Computed values

amorphous SiBCN network in which 8% of the atoms are hydrogen (simulation cell Si₂₈B₂₄N₅₄C₈H₁₀), one NO molecule, deepest energy well in a single cell, centered 2.65 Å from the closest atom of the undisturbed matrix, with a closest contact of 2.35 Å between O and H / r²SCAN on r²SCAN+rVV10 geometries (remark: not checked against measurements; the glass is a bond-switching model; the search can miss sites where the gas takes an electron or reacts; for the intact gas, which may also react with the glass) / solution energy (relative to the free gas, negative if bound) -0.17 eV